| Formula | System | Method | Remark | Result |
|---|---|---|---|---|
| product complex (PC) for the ligand exchange AlH(CH₃)₂(g) + SiH₂I₂(g) → Al(CH₃)₂I(g) + SiH₃I(g) | singlet | ωB97X-D3(BJ) | - | ΔS with respect to the free reactants at 298 K and 1 bar -158.8 J/(mol K); length of the extra aluminum-iodine bond connecting the two reaction partners 2.84 Å; Al-I MBO (additional reactant–reactant bond) 0.36; Hirshfeld group charge Q of the atoms originating from the first reactant -0.06 e |
| pre-reaction complex of the gas-phase oxidative addition Co(CO)₃ + NH₃ → CoH(NH₂)(CO)₃ | doublet | ωB97X-D3(BJ) | - | ΔS with respect to the free reactants at 298 K and 1 bar -123.5 J/(mol K); Hirshfeld group charge Q of the atoms originating from the first reactant -0.25 e; net spin population on the first reactant fragment 0.98 |
| the reactant complex of the gas-phase protolysis Ir(acac)(cod) + HI → Ir(cod)I + Hacac | singlet; Hacac: acetylacetone (enol), acac: acetylacetonate, cod: 1,5-cyclooctadiene | ωB97X-D3(BJ) | - | ΔS with respect to the free reactants at 298 K and 1 bar -144.6 J/(mol K); length of the extra iridium-hydrogen bond connecting the two reaction partners 1.84 Å; Ir-H MBO (additional reactant–reactant bond) 0.30; Hirshfeld group charge Q of the atoms originating from the first reactant 0.18 e |
| product complex (PC) for the ligand exchange WOCl₄(g) + Al(C₂H₅)₃(g) → WO(C₂H₅)Cl₃(g) + Al(C₂H₅)₂Cl(g) | singlet | ωB97X-D3(BJ) | - | ΔS with respect to the free reactants at 298 K and 1 bar -192.7 J/(mol K); length of the extra chlorine-aluminum bond connecting the two reaction partners 2.31 Å; Cl-Al MBO (additional reactant–reactant bond) 0.58; Hirshfeld group charge Q of the atoms originating from the first reactant -0.01 e |
| entrance-channel complex for gas-phase formation of CH₃SiH₂SiH₃ from SiH₃CH₃ and SiH₂ by insertion | singlet | ωB97X-D3(BJ) | - | ΔS with respect to the free reactants at 298 K and 1 bar -126.4 J/(mol K); Hirshfeld group charge Q of the atoms originating from the first reactant 0.14 e |
| the reactant complex of the gas-phase protolysis Al(C2H5)3 + CH3OH → Al(C2H5)2(CH3O) + C2H6 | singlet | ωB97X-D3(BJ) | - | ΔS with respect to the free reactants at 298 K and 1 bar -165.5 J/(mol K); Hirshfeld group charge Q of the atoms originating from the first reactant -0.28 e |
| the reactant complex of the gas-phase reaction HF + Si(OCH3)(OSiH3)3 → CH3OH + SiF(OSiH3)3 | singlet; second reactant: a molecular model of a methoxy group; surface modeled: silica | ωB97X-D3(BJ) | - | ΔS with respect to the free reactants at 298 K and 1 bar -128.6 J/(mol K); Hirshfeld group charge Q of the atoms originating from the first reactant -0.10 e |
| the reactant complex of the gas-phase reaction Si(CH3)3(N(CH3)2) + cyclo[OSiH2OSiH2OSiH2OSiH2] → Si(CH3)3(OSiH2OSiH2OSiH2OSiH2N(CH3)2) | singlet; second reactant: a molecular model of a siloxane ring of four Si; surface modeled: silica | ωB97X-D3(BJ) | - | ΔS with respect to the free reactants at 298 K and 1 bar -213.5 J/(mol K); Hirshfeld group charge Q of the atoms originating from the first reactant 0.23 e |
| pre-reaction complex of the gas-phase protolysis Ga(C₂H₅)₃ + N₂H₄ → Ga(NH₂NH)(C₂H₅)₂ + C₂H₆ | singlet | ωB97X-D3(BJ) | - | ΔS with respect to the free reactants at 298 K and 1 bar -168.0 J/(mol K); Hirshfeld group charge Q of the atoms originating from the first reactant -0.25 e |
| product complex of the gas-phase oxygen transfer MoO2Cl2 + CO → MoOCl2 + CO2 | singlet | ωB97X-D3(BJ) | spin-contaminated | ΔS with respect to the free reactants at 298 K and 1 bar -109.8 J/(mol K); additional inter-reactant O–O bond distance 2.32 Å; Mayer bond index of the additional O–O bond between the reactant fragments 0.21; Hirshfeld group charge Q of the atoms originating from the first reactant -0.27 e; magnitude of the net spin population on the first reactant's atoms 0.00 |
| reactant-side complex (gas-phase ligand exchange, WO₂Cl₂ + AlH₃ → WH(O)₂Cl + AlH₂Cl) | singlet | ωB97X-D3(BJ) | - | ΔS with respect to the free reactants at 298 K and 1 bar -147.1 J/(mol K); length of the extra tungsten-aluminum bond connecting the two reaction partners 2.82 Å; W-Al MBO (additional reactant–reactant bond) 0.23; length of the extra oxygen-aluminum bond connecting the two reaction partners 1.81 Å; O-Al MBO (additional reactant–reactant bond) 0.75; Hirshfeld group charge Q of the atoms originating from the first reactant -0.09 e |
| reactant complex (RC) for ScCl₃ + CH₃CH(CH₃)OH → Sc(CH₃CH(CH₃)O)Cl₂ + HCl (protolysis, gas phase) | singlet | ωB97X-D3(BJ) | - | ΔS with respect to the free reactants at 298 K and 1 bar -163.4 J/(mol K); Hirshfeld group charge Q of the atoms originating from the first reactant -0.34 e |
| product complex (PC) for the ligand exchange Al(CH₃)₂Cl(g) + SiH₂Cl₂(g) → AlH(CH₃)Cl(g) + SiHCl₂CH₃(g) | singlet | ωB97X-D3(BJ) | - | ΔS with respect to the free reactants at 298 K and 1 bar -165.4 J/(mol K); length of the extra aluminum-chlorine bond connecting the two reaction partners 2.51 Å; Al-Cl MBO (additional reactant–reactant bond) 0.36; Hirshfeld group charge Q of the atoms originating from the first reactant -0.06 e |
| product complex of the gas-phase ligand exchange Ir(MeCp)(cod) + Al(CH3)3 → Ir(CH3)(cod) + Al(MeCp)(CH3)2 | singlet; cod: 1,5-cyclooctadiene | ωB97X-D3(BJ) | - | ΔS with respect to the free reactants at 298 K and 1 bar -196.5 J/(mol K); length of the extra iridium-aluminum bond connecting the two reaction partners 2.46 Å; Ir-Al MBO (additional reactant–reactant bond) 0.53; Hirshfeld group charge Q of the atoms originating from the first reactant 0.19 e |
| product complex (PC) for the ligand exchange TiF₄(g) + AlH₃(g) → TiHF₃(g) + AlH₂F(g) | singlet | ωB97X-D3(BJ) | - | ΔS with respect to the free reactants at 298 K and 1 bar -129.4 J/(mol K); length of the extra fluorine-aluminum bond connecting the two reaction partners 1.83 Å; F-Al MBO (additional reactant–reactant bond) 0.56; Hirshfeld group charge Q of the atoms originating from the first reactant -0.08 e |
| product complex of the gas-phase reaction Ru(C2H5)Cp(CO)2 + Si(NH2)4 → Ru(NH2)Cp(CO)2 + Si(NH2)3(CH2CH3) | singlet; second reactant: a molecular model of an amino group; surface modeled: silicon nitride | ωB97X-D3(BJ) | - | ΔS with respect to the free reactants at 298 K and 1 bar -154.9 J/(mol K); Hirshfeld group charge Q of the atoms originating from the first reactant 0.17 e |